{"compound": "hydrogenated amorphous silicon carbonitride (SiCN:H) with 39% H (modelled as Si36N22C28H54)", "system": "reaction Si-N + H2O → Si-OH + H-N of one molecule with one Si-N bond, at one 1.72 Å bond picked as typical, with the attacked Si bonded to 3 N and 1 C, and the leaving N to 1 H and 2 Si at angles of 118° and 128° to the bond, before the molecule comes", "method": "r2SCAN+rVV10", "remark": "the glass is a bond-switching model", "QTAIM charge of the attacked Si center [e]": 3.05, "Bader charge on the leaving N atom [e]": -1.97}
{"compound": "a-SiN:H with 20 at.% H (Si44N62H26 model)", "system": "reaction Si-N + CH3OH → Si-OCH3 + H-N of one molecule with one Si-N bond, before the molecule arrives at one representative 1.76 Å Si–N bond, attacked Si coordinated by 4 N, leaving N by 3 Si at 120° and 122° to that bond", "method": "r2SCAN+rVV10", "remark": "the glass is a bond-switching model", "QTAIM charge of the attacked Si center [e]": 3.08, "Bader charge on the leaving N atom [e]": -2.30}
{"compound": "carbon-doped oxide (SiCOH) with one CH3 for every three Si (amorphous Si30C10O55H30 model)", "system": "reaction Si-CH3 + HF → Si-F + CH4 of one molecule with one Si-CH3 bond, initial state with the molecule beside one typical 1.83 Å bond, which joins the target Si (neighbors: 3 O, 1 C) to the leaving C (neighbors: 3 H, 1 Si, angles to this bond 110°, 110° and 112°)", "method": "r2SCAN+rVV10", "remark": "the glass is a bond-switching model", "QTAIM charge of the attacked Si center [e]": 3.16, "Bader charge on the leaving C atom [e]": -0.82, "net Bader charge on the reacting molecule's F [e]": -0.80, "AIM charge on the hydrogen atom being transferred [e]": 0.75}
{"compound": "Si32P4O74 supercell representing PSG with Si/P = 8", "system": "reaction Si-O + H2 → Si-H + H-O of one molecule with one Si-O bond, pre-reaction complex at a representative 1.62 Å Si–O bond, attacked Si coordinated by 4 O, leaving O by 2 Si at 137° to that bond", "method": "r2SCAN+rVV10", "remark": "the glass is a bond-switching model", "QTAIM charge of the attacked Si center [e]": 3.26, "Bader charge on the leaving O atom [e]": -1.63, "atoms-in-molecules (AIM) net charge of the molecule's attacking hydrogen [e]": -0.06, "AIM charge on the hydrogen atom being transferred [e]": 0.07}